{"formula": "As1 Ba4 Bi1 Hg2 Sb2", "sg": "Pm", "xc": "HSE03", "average volume per atom [Å^3/atom]": 36.9}